Simulation summary

crystal; symmetry; case; functional; result
VCaO3; -; (100) slab, ~8 Å thick, outermost O replaced by Se; PBEsol; "mean distance to the nearest neighbour 1.995 Å; height between the outermost atoms 8.992 Å; distance from a replaced site to the nearest atom of the rest of the film 2.311 Å"
(10-10) hexagonal Cu3SrSi2 surface; P63/mmc, hexagonal; 7.0 Å thin film; r2SCAN; "mean distance to the nearest neighbour 2.465 Å; distance between the film's outermost nuclei 6.118 Å; shortest distance between two atoms 2.233 Å"
YbNi2P2; I4/mmm; (100) surface, 5.8 Å film; r2SCAN; "mean distance to the nearest neighbour 2.337 Å; distance between the film's outermost nuclei 4.047 Å; shortest distance between two atoms 2.179 Å"
(110) tetragonal La2O surface; P4/mmm, tetragonal; 5.1 Å thin film; r2SCAN; "mean distance to the nearest neighbour 2.529 Å; distance between the film's outermost nuclei 2.841 Å; shortest distance between two atoms 2.508 Å"
(010) monoclinic NbLaO4 surface; P2/c, monoclinic; 11.3 Å thin film; HSE06; "mean distance to the nearest neighbour 1.942 Å; distance between the film's outermost nuclei 10.48 Å; shortest distance between two atoms 1.808 Å"
(001) monoclinic Nb3Zr2Hf2N7 surface; C2/m, monoclinic; 14.0 Å thin film; r2SCAN; "mean distance to the nearest neighbour 2.138 Å; distance between the film's outermost nuclei 12.98 Å; shortest distance between two atoms 2.023 Å"
YZrCo2; P4/mmm; (110) surface, 6.8 Å film; PBEsol; "mean distance to the nearest neighbour 2.632 Å; distance between the film's outermost nuclei 4.978 Å; shortest distance between two atoms 2.488 Å"
Rb2OsO4; I-42m; (101) surface, 10.2 Å film; HSE06; "mean distance to the nearest neighbour 2.073 Å; distance between the film's outermost nuclei 8.153 Å; shortest distance between two atoms 1.758 Å"
geikielite (TiMgO3); R-3, rhombohedral; (10-11) face, 8.3 Å thin film; HSE06; "mean distance to the nearest neighbour 1.852 Å; distance between the film's outermost nuclei 7.752 Å; shortest distance between two atoms 1.729 Å"
monoclinic ReMoS4; Pm, monoclinic; free-standing 2D crystal, layer count 1; r2SCAN+D3(BJ); "mean distance to the nearest neighbour 2.372 Å; height between the outermost atoms 3.208 Å; lattice constant a 3.099 Å; lattice constant b 11.34 Å"
monoclinic Hf4S5SeTe2; Pm, monoclinic; free-standing 2D crystal, 2-layer slab; HSE06+D3; "mean distance to the nearest neighbour 2.589 Å; height between the outermost atoms 9.984 Å; mean spacing of the layers 6.497 Å"
(11-20) rhombohedral Zn3HgS3Se surface; R3m, rhombohedral; 9.8 Å thin film; HSE06; "mean distance to the nearest neighbour 2.346 Å; distance between the film's outermost nuclei 8.678 Å; shortest distance between two atoms 2.256 Å"
(100) tetragonal FeMnLaSi2 surface; I-4m2, tetragonal; 7.9 Å thin film; r2SCAN; "mean distance to the nearest neighbour 2.470 Å; distance between the film's outermost nuclei 6.171 Å; shortest distance between two atoms 2.290 Å"
monoclinic Sn2ZrS2Se4; Cm, monoclinic; free-standing 2D crystal, 2-layer slab; HSE06+D3; "mean distance to the nearest neighbour 2.615 Å; height between the outermost atoms 9.620 Å; mean spacing of the layers 6.350 Å"
(11-20) rhombohedral KClF6 surface; R-3, rhombohedral; 7.5 Å thin film; r2SCAN; "mean distance to the nearest neighbour 1.898 Å; distance between the film's outermost nuclei 6.766 Å; shortest distance between two atoms 1.718 Å"
TiCo6Al5; Cmmm; (010) surface, 18.1 Å film; r2SCAN; "mean distance to the nearest neighbour 2.427 Å; distance between the film's outermost nuclei 16.29 Å; shortest distance between two atoms 2.350 Å"
(110) tetragonal TaHfVC3 surface; I4mm, tetragonal; 8.8 Å thin film; r2SCAN; "mean distance to the nearest neighbour 2.101 Å; distance between the film's outermost nuclei 6.791 Å; shortest distance between two atoms 1.937 Å"
AsP; C2/m; sheet, 2 layers; rVV10; "mean distance to the nearest neighbour 2.339 Å; height between the outermost atoms 6.091 Å; mean spacing of the layers 4.632 Å"
(10-10) trigonal GaSiO3 surface; P-31m, trigonal; 8.1 Å thin film; HSE06; "mean distance to the nearest neighbour 1.727 Å; distance between the film's outermost nuclei 7.300 Å; shortest distance between two atoms 1.608 Å"
(11-20) rhombohedral AgSrBa2 surface; R3m, rhombohedral; 6.8 Å thin film; r2SCAN; "mean distance to the nearest neighbour 3.495 Å; distance between the film's outermost nuclei 4.941 Å; shortest distance between two atoms 3.146 Å"
monoclinic ordered MoSe1.6Te0.4; Cm, monoclinic; free-standing 2D crystal, 2-layer slab; r2SCAN+D3(BJ); "mean distance to the nearest neighbour 2.547 Å; height between the outermost atoms 10.55 Å; mean spacing of the layers 6.684 Å"
(010) monoclinic Sn2CuAs3 surface; Cc, monoclinic; 12.4 Å thin film; r2SCAN; "mean distance to the nearest neighbour 2.442 Å; distance between the film's outermost nuclei 10.85 Å; shortest distance between two atoms 2.340 Å"
La2Fe2O3S2; I4/mmm; (100) surface, 5.9 Å film; PBEsol; "mean distance to the nearest neighbour 2.182 Å; distance between the film's outermost nuclei 4.192 Å; shortest distance between two atoms 1.883 Å"
monoclinic PdBr3; C2/m, monoclinic; free-standing 2D crystal, layer count 1; r2SCAN+D3(BJ); "mean distance to the nearest neighbour 2.488 Å; height between the outermost atoms 2.918 Å; lattice constant a 6.350 Å; lattice constant b 11.37 Å"